Crystal, Space group, Theory, Remark, Result, experiment
rock-salt BaO, Fm-3m, HSE06+D3, -, highest phonon at Γ with LO-TO splitting 425 cm⁻¹; LO phonon at Γ 425 cm⁻¹, zone-centre LO phonon = 425 cm⁻¹ (cubic)
zinc-blende BP, F-43m, r2SCAN+D4, -, highest phonon at Γ with LO-TO splitting 832 cm⁻¹; LO phonon at Γ 832 cm⁻¹, zone-centre LO phonon = 829 cm⁻¹ (zincblende)
calcium fluoride (CaF₂), "Fm3̄m, cubic", r2SCAN, -, highest phonon at Γ with LO-TO splitting 476 cm⁻¹; LO phonon at Γ 476 cm⁻¹, zone-centre LO phonon = 482 cm⁻¹
wurtzite cadmium sulfide, -, r2SCAN+rVV10, -, highest phonon at Γ with LO-TO splitting 299 cm⁻¹, zone-centre LO phonon = 306 cm⁻¹ (wurtzite)
sodium trititanate (Na₂Ti₃O₇), "P2₁/m, monoclinic", LDA, -, highest phonon at Γ with LO-TO splitting 958 cm⁻¹, -
spinel ZnGa2O4, Fd-3m, PBE+D3, -, highest phonon at Γ with LO-TO splitting 677 cm⁻¹, -
312 MAX phase Ti₃GeC₂, -, PBE, "the same as without the splitting, since it is a metal in PBE", highest phonon at Γ with LO-TO splitting 658 cm⁻¹, -
scheelite SrWO4, I41/a, "PBEsol, harmonic, on the crystal relaxed again in that", -, highest phonon at Γ with LO-TO splitting 915 cm⁻¹, -